Simulation summary

[DFT (r2SCAN)] K2CaIBr3 (No. 8): E_f = -2.1 eV per atom
[TM] CdZn2S3 (Cmc21) (remark: doubtful: it includes the strain energy of another functional's geometry): E_f = -0.7 eV per atom
[PET-OMat-S (machine-learned potential)] Ca2MgAl2Se6 (P1): E_f = -1.2 eV per atom
[DFT (PBEsol)] BiSb3Nb4O16 (P1) (remark: doubtful: the cell isn't fully relaxed): E_f = -2.2 eV per atom
[r2SCAN+D3(BJ)] CdLa2N2 (I4/mmm): E_f = -1.2 eV per atom
[DFT (PBEsol)] CdZrIrNi (No. 216): E_f = -0.4 eV per atom
[optB86b-vdW] LaCoSn5 (No. 123): E_f = -0.4 eV per atom
[DFT (PBEsol)] CsRb3Pd2H8 (P-4): E_f = -0.3 eV per atom
[MS0] Ti4V2CN (No. 164) (remark: doubtful: it includes the strain energy of another functional's geometry): E_f = -0.6 eV per atom
[PET-OMAD-S (machine-learned potential)] Sc2AlN3 (C2/m): E_f = -1.8 eV per atom
[DFT (PBEsol)] LiYS2 (R-3m): E_f = -1.9 eV per atom
[DFT (PBEsol)] NbWSe2Te2 (No. 156) (remark: doubtful: it includes the strain energy of another functional's geometry): E_f = -0.4 eV per atom